First-principles data

At the PBEsol+DMFT level, SrCaNi₂Zn (space group Imm2, no. 44) shows a largest persistent d-electron local moment in the paramagnet of 0.047 μB, a maximum instantaneous local moment of a d shell of 0.879 μB and a quasiparticle mass renormalization of 1.163.

According to PBEsol+DMFT, L21 TaFe₂Al ((110)-plane biaxial strain: +0.8%) has a largest persistent d-electron local moment in the paramagnet of 0.000 μB and a maximum instantaneous local moment of a d shell of 1.625 μB.

According to PBEsol+DMFT, TiSnS₄ (space group P3m1, no. 156) has a largest persistent d-electron local moment in the paramagnet of 0.000 μB and a maximum instantaneous local moment of a d shell of 1.420 μB.

According to PBEsol+DMFT, SrNi₂Ge₂ (space group I4/mmm, no. 139) has a largest persistent d-electron local moment in the paramagnet of 0.071 μB, a maximum instantaneous local moment of a d shell of 0.982 μB and a quasiparticle mass renormalization of 1.215.

According to PBEsol+DMFT, Y₃NiZn₂Al₃ (space group P6̄2m, no. 189) has a largest persistent d-electron local moment in the paramagnet of 0.014 μB, a maximum instantaneous local moment of a d shell of 0.998 μB and a quasiparticle mass renormalization of 1.021.

At the PBEsol+DMFT level, TiGeO4 (space group I41/a) shows a largest persistent d-electron local moment in the paramagnet of 0.036 μB and a maximum instantaneous local moment of a d shell of 1.154 μB.

According to PBEsol+DMFT, Sr2NbO4 (space group I4/mmm) has a largest persistent d-electron local moment in the paramagnet of 0.369 μB, a maximum instantaneous local moment of a d shell of 1.493 μB and a quasiparticle mass renormalization of 1.409.

According to PBEsol+DMFT, LuFe₂Si₂ (space group I4/mmm, no. 139) has a largest persistent d-electron local moment in the paramagnet of 0.358 μB, a maximum instantaneous local moment of a d shell of 1.697 μB and a quasiparticle mass renormalization of 1.429.